Relaxed structures from a DFT study of the reaction TiCpCl3* → TiCl3* + (Cp)* on Al-terminated γ-TiAl(110) precovered with 19.0 Ti per nm²

They can include metastable forms and reference structures, such as a clean host or a free molecule. Learned potentials proposed many of the starting structures, and made any amorphous part.

A slab (Al48Ti62), relaxed in rev-vdW-DF2 with the first 48 atoms held:
110
Lattice="12.1905 0 0 -4.0635 11.2331 0 0 0 30" pbc="T T F"
Al 0 1.404 6
Al 4.064 1.404 6
Al 8.127 1.404 6
Al 0 4.212 6
Al 4.064 4.212 6
Al 8.127 4.212 6
Al 0 7.021 6
Al 4.064 7.021 6
Al 8.127 7.021 6
Al 0 9.829 6
Al 4.064 9.829 6
Al 8.127 9.829 6
Ti 2.032 0 7.404
Ti 6.095 0 7.404
Ti 10.159 0 7.404
Ti 2.032 2.808 7.404
Ti 6.095 2.808 7.404
Ti 10.159 2.808 7.404
Ti -2.032 5.617 7.404
Ti 2.032 5.617 7.404
Ti 6.095 5.617 7.404
Ti -2.032 8.425 7.404
Ti 2.032 8.425 7.404
Ti 6.095 8.425 7.404
Al 0 1.404 8.808
Al 4.064 1.404 8.808
Al 8.127 1.404 8.808
Al 0 4.212 8.808
Al 4.064 4.212 8.808
Al 8.127 4.212 8.808
Al 0 7.021 8.808
Al 4.064 7.021 8.808
Al 8.127 7.021 8.808
Al 0 9.829 8.808
Al 4.064 9.829 8.808
Al 8.127 9.829 8.808
Ti 2.032 0 10.212
Ti 6.095 0 10.212
Ti 10.159 0 10.212
Ti 2.032 2.808 10.212
Ti 6.095 2.808 10.212
Ti 10.159 2.808 10.212
Ti -2.032 5.617 10.212
Ti 2.032 5.617 10.212
Ti 6.095 5.617 10.212
Ti -2.032 8.425 10.212
Ti 2.032 8.425 10.212
Ti 6.095 8.425 10.212
Al -0.001 1.403 11.627
Al 4.054 1.406 11.605
Al 8.138 1.405 11.602
Al -0.005 4.187 11.632
Al 4.056 4.212 11.606
Al 8.138 4.215 11.604
Al -0.008 7.006 11.607
Al 4.063 7.021 11.607
Al 8.136 7.04 11.615
Al -0.01 9.833 11.601
Al 4.074 9.826 11.606
Al 8.128 9.848 11.64
Ti 6.1 2.834 12.932
Ti 2.02 8.4 12.949
Ti 2.038 11.217 12.927
Ti 2.021 0.025 13.039
Ti 10.166 0.013 13.032
Ti 2.024 2.789 13.035
Ti 10.16 2.785 13.034
Ti 2.026 5.585 12.98
Ti 10.153 5.603 12.979
Ti 6.104 5.653 12.965
Ti -2.013 8.445 12.98
Ti 6.094 8.444 13.004
Al 4.161 1.405 14.368
Al 8.033 1.414 14.364
Al 4.107 4.269 14.415
Al 8.097 4.277 14.407
Al -0.015 6.973 14.421
Al 4.037 7.018 14.435
Al 8.169 7.077 14.436
Al 0.044 9.795 14.392
Al 4.01 9.765 14.413
Al -0.02 4.146 14.473
Al 8.142 9.872 14.514
Al -0.008 1.401 15.195
Ti 6.104 2.899 15.732
Ti 2.04 11.178 15.733
Ti 2.333 0.002 15.829
Ti 2.34 2.788 15.83
Ti 9.845 2.811 15.837
Ti 1.988 5.539 15.785
Ti 10.161 5.59 15.802
Ti 6.133 5.722 15.76
Ti 1.974 8.361 15.754
Ti -1.943 8.455 15.795
Ti 6.087 8.455 15.849
Ti 5.781 11.232 15.81
Ti 4.347 1.409 17.23
Ti 7.847 1.413 17.246
Ti 0.032 3.826 17.214
Ti 0.006 6.962 17.213
Ti 4.255 4.337 17.277
Ti 7.958 4.352 17.297
Ti 3.665 7.012 17.302
Ti 8.445 7.119 17.299
Ti 0.13 9.773 17.265
Ti 4.023 9.75 17.282
Ti 7.977 10.13 17.253
Ti 1.27 1.362 17.773
Ti 10.895 1.423 17.775
Ti 6.072 6.9 18.128
